DFT results

With GGA-PBEsol, we obtain for LaGdO3 (P3m1) a reciprocal of the direction-averaged inverse hole effective mass of 1.259 mₑ and a maximum site-projected spin moment of 6.779 μ_B.

Calculations on ordered W0.75Mo0.25Se2 (Pmm2, #25) (+1.2% [010] uniaxial strain) with PBE+D3(BJ) yield a reciprocal of the direction-averaged inverse hole effective mass of 0.919 mₑ, a strain energy per atom of 0.541 meV/atom and a σ_uniaxial (tensile > 0) of 0.705 GPa.

With GGA-PBE, we obtain for TaVO5 (Pm, #6) (same cell size and shape as TaNbO5) a reciprocal of the direction-averaged inverse hole effective mass of 2.716 mₑ.

Calculations on Cu2GaInO4 (P-3m1, #164) with AM05 (remark: doubtful) yield a reciprocal of the direction-averaged inverse hole effective mass of 3.175 mₑ.

With LDA, we obtain for Hf2GeSiO8 (Pmmm, #47) a reciprocal of the direction-averaged inverse hole effective mass of 2.070 mₑ.

With PBEsol+U, we obtain for MgZnSe2 (R3m) (at 4.5 GPa) a reciprocal of the direction-averaged inverse hole effective mass of 0.369 mₑ.

With GGA-PBEsol, we obtain for YNbO4 (Imm2, #44) (remark: doubtful) a reciprocal of the direction-averaged inverse hole effective mass of 4.726 mₑ.

With r²SCAN, we obtain for matlockite-type SrFCl (P4/nmm) (-2.4% biaxial strain in the (001) plane) a reciprocal of the direction-averaged inverse hole effective mass of 1.524 mₑ.

Calculations on InGaN2 (P3m1) (+2.4% shear strain between [0001] and [1-100]) with GGA-PBEsol (remark: doubtful: the gap is so narrow that the bands may be inverted) yield a reciprocal of the direction-averaged inverse hole effective mass of 0.138 mₑ.

With LDA, we obtain for Sc3In2N5 (C2/m) a reciprocal of the direction-averaged inverse hole effective mass of 0.479 mₑ.

With mBJ, we obtain for xanthoconite (Ag3AsS3) (-2% [001] uniaxial strain) a reciprocal of the direction-averaged inverse hole effective mass of 1.633 mₑ.

In experiments on unstrained TiO2 (anatase, I41/amd), the hole mass is 0.8 m_e. With GGA-PBEsol, we obtain for anatase (TiO2) ((100)-plane biaxial strain: +1.5%) a reciprocal of the direction-averaged inverse hole effective mass of 1.437 mₑ, a strain energy per atom of 4.298 meV/atom and a direction-averaged in-plane stress σip (positive for tension) of 4.002 GPa.

With r²SCAN+D3(BJ), we obtain for Ge3SiO8 (R-3) (+2.4% biaxial strain in the (0001) plane, other dimensions held) a reciprocal of the direction-averaged inverse hole effective mass of 0.746 mₑ.

With rSCAN, we obtain for Cs3TaNb2O9 (P4mm, #99) a reciprocal of the direction-averaged inverse hole effective mass of 1.592 mₑ.

With GGA-PBE, we obtain for PbSi9 (I-4, #82) (applied [110]–[001] shear of +1.8%) a reciprocal of the direction-averaged inverse hole effective mass of 0.212 mₑ, a strain energy per atom of 1.451 meV/atom and a stress in shear of 1.173 GPa.

Calculations on Sb4Se3SI4 (Pm, #6) (-2% [100] uniaxial strain) with PBE+D3(BJ) (remark: doubtful) yield a reciprocal of the direction-averaged inverse hole effective mass of 1.260 mₑ.

With rSCAN, we obtain for Ca2ScNbO6 (P4/mmm, #123) (same cell size and shape as Sr2ScNbO6) a reciprocal of the direction-averaged inverse hole effective mass of 1.414 mₑ.

Calculations on LuGaO3 (P63/mmc, #194) (applied [0001]–[11-20] shear of +1.5%) with GGA-PBEsol yield a reciprocal of the direction-averaged inverse hole effective mass of 1.127 mₑ.

With r²SCAN, we obtain for Ba2SbTaO6 (R-3, #148) (remark: doubtful) a reciprocal of the direction-averaged inverse hole effective mass of 0.338 mₑ.

With GGA-PBEsol, we obtain for Ga3P2As (P3m1, #156) (applied [1-100]–[0001] shear of +5.4%) a reciprocal of the direction-averaged inverse hole effective mass of 0.168 mₑ, a strain energy per atom of 8.683 meV/atom and a stress in shear of 2.491 GPa.

Calculations on CdSnO3 (C2/m, #12) with GGA-PBEsol (remark: doubtful) yield a reciprocal of the direction-averaged inverse hole effective mass of 1.268 mₑ.

With r²SCAN, we obtain for K2CaC2O6 (R-3m, #166) ((0001)-plane biaxial strain: +1.5%) a reciprocal of the direction-averaged inverse hole effective mass of 2.402 mₑ, a strain energy per atom of 2.408 meV/atom and a direction-averaged in-plane stress σip (positive for tension) of 1.907 GPa.

With rev-vdW-DF2, we obtain for Ge3N4 (I-43d, #220) ((110)-plane biaxial strain: -2.25%) (remark: doubtful) a reciprocal of the direction-averaged inverse hole effective mass of 1.492 mₑ.

With rev-vdW-DF2, we obtain for ordered Hf0.5Ti0.5O2 (P-421m, #113) a reciprocal of the direction-averaged inverse hole effective mass of 2.195 mₑ.

With optB88-vdW, we obtain for Cd3Zn2S3Se2 (Cm, #8) (+2.25% [001] uniaxial strain) a reciprocal of the direction-averaged inverse hole effective mass of 0.246 mₑ.

With rSCAN, we obtain for Ti2N2O (Cmc21) (-1% biaxial strain in the (100) plane) (remark: doubtful) a reciprocal of the direction-averaged inverse hole effective mass of 2.075 mₑ.

Calculations on zinc-blende AlAs (F-43m, #216) (applied [001]–[110] shear of +1.5%) with GGA-PBE yield a reciprocal of the direction-averaged inverse hole effective mass of 0.240 mₑ, a strain energy per atom of 0.846 meV/atom and a stress in shear of 0.768 GPa.

With GLLB-SC, we obtain for ordered GeSe0.5Te0.5 (Cm, #8) (+2% biaxial strain parallel to (010), zero out-of-plane strain) a reciprocal of the direction-averaged inverse hole effective mass of 0.306 mₑ.

Calculations on TiSi2O6 (C2, #5) (uniaxial ε_[010] = -3.6%, ε⊥ = 0) with GGA-PBE yield a reciprocal of the direction-averaged inverse hole effective mass of 2.671 mₑ, a strain energy per atom of 3.954 meV/atom and a σ_uniaxial (tensile > 0) of -1.966 GPa.

Calculations on NaHHf2O5 (Cm, #8) with PBE+D3(BJ) (remark: doubtful) yield a reciprocal of the direction-averaged inverse hole effective mass of 1.556 mₑ.

With r²SCAN, we obtain for NaAg7O4 (R-3m, #166) a reciprocal of the direction-averaged inverse hole effective mass of 0.625 mₑ.

Calculations on Mg3SSeTe (P3m1, #156) (at 0.5 GPa) with GGA-PBE yield a reciprocal of the direction-averaged inverse hole effective mass of 0.469 mₑ.